## 3C-SiC, Si-site Ag, net spin 2 μB at charge -1 and 1 μB at charge -2
HSE06 results
remark: the spin is unsure
(-/2-) charge transition level above the VBM: 2.06 eV
(-/2-) charge transition level below the CBM: 0.17 eV

## MgZn$_{3}$Se$_{4}$ (P$\bar{4}$3m), interstitial H atom, an ordered alloy
r²SCAN with HSE06 band edges results
remark: a lower state may be missing; the host's gap may be too narrow
(+/-) charge transition level above the VBM: 1.74 eV
(+/-) charge transition level below the CBM: 0.90 eV

## HfZrO$_{4}$ (Pc), interstitial H atom next to Hf-site Ta, net spin 0 μB at charge 0 and 1 μB at charge -1, in a metastable form at charge -1
HISS results
remark: this method missed its lab check
(0/-) charge transition level above the VBM: 5.36 eV
(0/-) charge transition level below the CBM: 1.14 eV

## substrate-free 1L-GaS with one adsorbed Pd atom
r²SCAN+rVV10 results
remark: the same atoms are lower as another defect; an unsure charge correction; such values missed their lab check
(-/2-) charge transition level above the VBM: 3.14 eV
(-/2-) charge transition level below the CBM: -0.33 eV
ε(-1/-2) vs. vacuum: -3.35 eV

## tetragonal SrTiO$_{3}$, Ti-site Hg, net spin 1 μB at charge -1 and 0 μB at charge -2
DD-r²SCAN results
remark: one charge is never the lowest (negative U); depends on the cell's size; may include a distortion of the host itself
(-/2-) charge transition level above the VBM: 1.22 eV
(-/2-) charge transition level below the CBM: 2.53 eV

## 1T-HfS$_{2}$ (P$\bar{3}$m1), interstitial Ti atom
r²SCAN+rVV10 with HSE06 band edges results
remark: a lower state may be missing; less sure for a partly filled d or f shell; a charge may not be stable
(3+/2+) charge transition level above the VBM: 0.90 eV
(3+/2+) charge transition level below the CBM: 0.95 eV

## InAl3P4 (P-43m), Au on Al's site, an ordered alloy
r²SCAN with HSE06 band edges results
remark: spin-orbit coupling matters here, and is left out; less sure for a partly filled d or f shell; the host's gap may be too narrow
(+/0) charge transition level above the VBM: 0.43 eV
(+/0) charge transition level below the CBM: 1.98 eV
(0/-) charge transition level above the VBM: 1.03 eV
(0/-) charge transition level below the CBM: 1.37 eV
(-/2-) charge transition level above the VBM: 1.54 eV
(-/2-) charge transition level below the CBM: 0.87 eV

## zinc-blende AlAs (F-43m), Si on Al's site next to a vacancy of Al, in its lowest form at each charge
HSE06 results
remark: not checked against measurements
(-/2-) charge transition level above the VBM: 1.11 eV
pressure coefficient of ε(-1/-2) − E$_{V}$: -7 meV/GPa
shift per unit pressure of the (-1/-2) trap depth measured from the conduction band edge, E$_{C}$ − E$_{T}$: -15 meV/GPa

## GaAs, Ga-site Sn next to As-site N, in its lowest form at each charge
r²SCAN results
remark: the pair may not be bound
(+/0) charge transition level above the VBM: 0.73 eV
pressure coefficient of ε(+1/0) − E$_{V}$: 18 meV/GPa
shift per unit pressure of the (+1/0) trap depth measured from the conduction band edge, E$_{C}$ − E$_{T}$: 93 meV/GPa

## GaSb, Ga vacancy, in its lowest form at each charge
HSE06 results
remark: the spin is unsure; not checked against measurements
(-/2-) charge transition level above the VBM: 0.25 eV
pressure coefficient of ε(-1/-2) − E$_{V}$: 4 meV/GPa
shift per unit pressure of the (-1/-2) trap depth measured from the conduction band edge, E$_{C}$ − E$_{T}$: 149 meV/GPa

## In$_{3}$AlAs$_{4}$ (P$\bar{4}$3m), Al-site Pt, an ordered alloy
G0W0@r²SCAN + r²SCAN+rVV10 relaxation energies results
remark: spin-orbit coupling matters here, and is left out; less sure for a partly filled d or f shell; a charge may not be stable; a lower state may be missing; not converged with the cell's size; not checked against measurements
(2+/+) charge transition level above the VBM: 0.21 eV

## cubic BAs, B-site Ir
DD-RSH-CAM results
remark: spin-orbit coupling matters here, and is left out; less sure for a partly filled d or f shell
(+/0) charge transition level above the VBM: 0.71 eV
(+/0) charge transition level below the CBM: 1.08 eV
(0/-) charge transition level above the VBM: 1.51 eV
(0/-) charge transition level below the CBM: 0.28 eV

## rhombohedral LaAlO$_{3}$, O vacancy next to Al-site Si, in its lowest form at each charge
DD-r²SCAN results
remark: the pair may not be bound; not checked against measurements
(3+/2+) charge transition level above the VBM: 3.97 eV

## InP, P-site Ga, in its lowest form at each charge
HSE06 results
remark: the same atoms are lower as another defect; the spin is unsure
(+/0) charge transition level above the VBM: 0.51 eV
pressure coefficient of ε(+1/0) − E$_{V}$: -17 meV/GPa
shift per unit pressure of the (+1/0) trap depth measured from the conduction band edge, E$_{C}$ − E$_{T}$: 105 meV/GPa

## ZrSiO4 (I41/amd), Ir on Si's site
HSE06 results
remark: spin-orbit coupling matters here, and is left out; less sure for a partly filled d or f shell; a charge may not be stable; the host's gap may be too narrow
(-/2-) charge transition level above the VBM: 4.83 eV
(-/2-) charge transition level below the CBM: 1.63 eV
(2-/3-) charge transition level above the VBM: 5.06 eV
(2-/3-) charge transition level below the CBM: 1.40 eV

## InGaZnO$_{4}$ (P2/m), Ga vacancy next to Ga-site Si, with its cations ordered, net spin 1 μB at charge -1 and 0 μB at charge -2, in a metastable form at charge -1
HISS results
remark: one charge is never the lowest (negative U); this method missed its lab check
(-/2-) charge transition level above the VBM: 1.91 eV
(-/2-) charge transition level below the CBM: 2.14 eV

## GaN, Ga-site Mn next to N-site F, net spin 4 μB at charge +2 and 5 μB at charge +1
HISS results
remark: this method missed its lab check
(2+/+) charge transition level above the VBM: 0.77 eV
(2+/+) charge transition level below the CBM: 3.28 eV

## orthorhombic YF$_{3}$, interstitial P atom
DD-RSH-CAM results
remark: a lower state may be missing; an unsure finite-size correction; the host's gap may be too wide; this method missed its lab check
(5+/3+) charge transition level above the VBM: 6.53 eV
(5+/3+) charge transition level below the CBM: 6.99 eV

## stibnite Sb$_{2}$S$_{3}$, interstitial Pd atom
G0W0@r²SCAN + r²SCAN+rVV10 relaxation energies results
remark: a lower state may be missing; less sure for a partly filled d or f shell; not converged with the cell's size; not checked against measurements
(4+/2+) charge transition level above the VBM: 0.32 eV
(2+/0) charge transition level above the VBM: 0.68 eV

## alpha-Al2O3 (R-3c), F on O's site next to a vacancy of O, net spin 1 μB at charge +2 and 0 μB at charge +1
HISS results
remark: the pair isn't bound at some charges; this method missed its lab check
(2+/+) charge transition level above the VBM: 4.38 eV
(2+/+) charge transition level below the CBM: 5.06 eV

## Pt_S defect in a free-standing 1T-SnS$_{2}$ monolayer
dielectric-dependent range-separated hybrid r²SCAN results
remark: a charge is only barely stable; such values missed their lab check
(0/-) charge transition level above the VBM: 3.49 eV
(0/-) charge transition level below the CBM: 0.10 eV
ε(0/-1) vs. vacuum: -4.54 eV

## monoclinic HfO$_{2}$ (P2$_{1}$/c), interstitial Li atom next to Hf-site La, in its lowest form at each charge
r²SCAN results
remark: not checked against measurements
(+/0) charge transition level above the VBM: 0.04 eV
pressure coefficient of ε(+1/0) − E$_{V}$: -5 meV/GPa
shift per unit pressure of the (+1/0) trap depth measured from the conduction band edge, E$_{C}$ − E$_{T}$: 10 meV/GPa

## an extra Tl atom in fluorosilicate glass (SiOF) with 7% F, mean over cells' lowest sites
DD-PBE0 on r²SCAN geometries results
remark: not checked against measurements; the glass is a bond-switching model
(+/0) charge transition level above the VBM: 8.23 eV

## Ge$_{4}$SeS$_{3}$ (P$\bar{1}$), interstitial Mo atom, an ordered alloy
r²SCAN+rVV10 with HSE06 band edges results
remark: a lower state may be missing; less sure for a partly filled d or f shell
(2+/0) charge transition level above the VBM: 0.80 eV
(2+/0) charge transition level below the CBM: 0.81 eV
(0/2-) charge transition level above the VBM: 1.14 eV
(0/2-) charge transition level below the CBM: 0.48 eV